| Formula | Space group | Case | Method | Result |
|---|---|---|---|---|
| monoclinic Cd$_{2}$Zn$_{3}$SSe$_{4}$ | C2, no. 5 | - | DFT (PBEsol) | lowest ω$_{opt}$(Γ) (< 0 if imaginary) 57.29 cm⁻¹ |
| cubic ScAuZnAl (110) | F$\bar{4}$3m, no. 216 | 6.8 Å thick film | DFT (r2SCAN) | density of states within about 0.2 eV of the Fermi energy 0.542 states/eV per atom |
| tetragonal Sr$_{2}$MgGa$_{3}$Sn$_{4}$ | P$\bar{4}$m2, no. 115 | point defect Mg$_{Sr}$ (q = 0), cell size N$_{atoms}$ = 30 | r2SCAN+SOC | density of states within about 0.4 eV of the Fermi energy 0.344 states/eV per atom |
| hexagonal lithium cadmium borate | - | point defect Li$_{Cd}$ (q = 0), cell size N$_{atoms}$ = 36 | r2SCAN+rVV10 | net magnetic moment of the simulation cell (spin only) 0.932 Bohr magnetons; largest atomic spin magnetic moment 0.083 Bohr magnetons |